Calculated properties

rhombohedral CaBaPCl in R3m by r2SCAN+rVV10 -> energy separation ΔE to the next valence band 0.00 eV
triclinic potassium magnesium tungsten oxide K4MgW3O12 in P-1 by r2SCAN -> energy separation ΔE to the next valence band 0.00 eV